First-principles data

We ran transition-state theory on HSE06-D3(BJ)//r2SCAN+rVV10 on the reaction N-H* + Ru(EtCp)2 → N-Ru(EtCp)* + EtCpH (Ru(EtCp)2 = bis(ethylcyclopentadienyl)ruthenium) at a full inhibitor layer of acetylacetone (enol) (bound by Hacac + NH2* → C5H7O2* + NH3; 3.4 per nm²), less one molecule per cell, on amorphous Si3N4 with 4.3 NH2 and 4.3 NH per nm² (1.16 nm² cell, gas at 10 Pa) (remark: not checked against measurements; its edge-sharing tetrahedra may be unusually reactive; one patch of a glass that a learned potential made; the slab has a lower form; with estimated vibrations) and found that its activation energy for reaction out of the adsorbed state from the Arrhenius equation at 250 °C is 3.57 eV, its decadic logarithm of the rate coefficient in s⁻¹ for reaction out of the adsorbed state at 250 °C is -21.5, its base-10 logarithm of the reverse rate coefficient in s⁻¹ at 250 °C is 8.1 and its log10 of the reactive sticking probability at 250 °C is -32.6.
When a Ga atom (neighbours O at 1.86, 1.87, 1.95 and 2.17 Å; H at 1.57 Å; nearest metal Ga at 2.85 Å; 1.58 Å from the defect) at interstitial H (charge -1; as H on metal; nearest metals Ga at 1.6 Å, Ga at 2.8 Å, Ga at 2.9 Å, Ga at 3.0 Å and Ga at 3.2 Å) in amorphous Ga2O3 is calculated with HSE06 ΔSCF on r2SCAN geometries (remark: not checked against measurements; a learned potential made the glass; usually not the lowest form at this charge; without the cell's charged background, about 0.2 eV higher per unit of positive charge), the Ga 2p BE shift vs. mean Ga BE of the defect-free film is -0.64 eV.
We ran r2SCAN+rVV10//rev-vdW-DF2 on SiH2CH2CHCH2(a) → SiHCH2CHCH2(a) + H(a) on CoSi2(110)-Co/Si (remark: the same calculation in rev-vdW-DF2 missed its lab check) and found that its forward activation barrier from the adsorbed reactant is 0.20 eV.
When a 4-atom Co cluster on monolayer 1T-PtSe2 (lowest form found, unreacted with the surface) is calculated with PBEsol (remark: the same calculation in r2SCAN+rVV10 missed its lab check; rests on an intact structure that is metastable against reacting with the surface; a cluster reacted with the surface in this method; the heaped form may be barely stable, or a saddle; the flat form isn't level), the binding energy per atom relative to isolated adatoms (positive = bound) is 0.65 eV, the formation energy per metal atom (reference: bulk metal) is 2.10 eV, the Eb/n relative to isolated gas-phase atoms (positive = bound) is 3.72 eV and the dissociation energy into adsorbed 2-atom and 2-atom clusters is 2.02 eV.
We ran r2SCAN with HSE06 band edges on Hf-site As in ferroelectric orthorhombic HfO2 (remark: the host's gap may be too narrow; this method missed its lab check) and found that its E(+1/-1) - E_VBM is 2.41 eV and its E_CBM - E(+1/-1) is 3.68 eV.
We ran optB88-vdW//rev-vdW-DF2 on AlCl2I adsorbed on Al-terminated θ-CuAl2(001) (remark: the same calculation in rev-vdW-DF2 missed its lab check) and found that its adsorption energy ΔE_ads (exothermic negative) is -2.09 eV and its E_form using solid Al and HCl, HI and H2 gases as references is -5.25 eV.
We ran ωB97M-V//ωB97X-D3(BJ) on the gas-phase silylation MoO2F2 + SiH2Cl2 → MoO2(SiHCl2)F + HF (remark: not checked against measurements) and found that its enthalpy barrier at 298 K with respect to the free reactants on the singlet potential energy surface is 178.7 kJ/mol.
We ran r2SCAN+rVV10 on an unsupported 12-cation-layer (011) slab cleaved from ferroelectric o-Hf0.5Zr0.5O2 (Pca21) (polar c axis, alternating Hf/Zr planes, (1×2) surface cell, 1 O²⁻ added to the positive face and as many removed from the negative face per 75 Å²) (remark: not checked against measurements; rough, as the bare film leaves this phase) and found that its reaction energy per pair of charges placed on the surfaces, relative to the clean slab (negative if favourable) is 0.706 eV.
When the gas-phase reaction GaH2(NHMe) → GaH3 + HN=CH2 is calculated with ωB97M-V//PBE0-D3(BJ) (remark: not checked against measurements), the reaction enthalpy ΔHr at T = 298 K is 156.7 kJ/mol, the reaction free energy at 298 K and 1 bar is 114 kJ/mol, the reaction free energy at 500 K and 1 bar is 86 kJ/mol and the reaction free energy at 700 K and 1 bar is 58 kJ/mol.
When Ba3CrN3 (#176) (structure optimized with r2SCAN) is calculated with r2SCAN with spin–orbit coupling + Boltzmann transport with a constant relaxation time (remark: the same calculation in r2SCAN missed its lab check on Hall coefficients for a constant mean free path; the structure isn't fully relaxed; a component's sign depends on the scattering that is assumed; so anisotropic that a polycrystal's value can lie far from the mean; numerically unsure, as it hardly conducts in one direction), the normal Hall coefficient at 295 K (low field along a, negative for n-type conduction) is 19.4 ×10⁻¹⁰ m³/C, the low-field ordinary Hall coefficient RH at 295 K for B ∥ c is 521 ×10⁻¹⁰ m³/C and the direction-averaged ordinary low-field Hall coefficient RH at 295 K (negative for electrons) is 187 ×10⁻¹⁰ m³/C.
We ran RPBE on a single Mo adatom at a close-packed step of fcc Co(100) (remark: the adatom is metastable, as it's lower once it enters or rearranges the surface) and found that its energy change on moving from the terrace to the foot of the step is -0.388 eV.
We ran r2SCAN on wurtzite GaN with Mg on 8.33% of the cation sites and Si on 8.33% of the cation sites (stress-free, one quasi-random Ga40Mg4Si4N48 cell, single domain) (remark: the same calculation in r2SCAN+rVV10 missed its lab check) and found that its 33 component of the piezoelectric strain tensor d is 2.7 pm/V, its 31 component of the piezoelectric strain tensor d is -1.4 pm/V, its 15 component of the piezoelectric strain tensor d is -3.0 pm/V and its effective piezoelectric coefficient d33,f of a clamped film along c is 1.96 pm/V.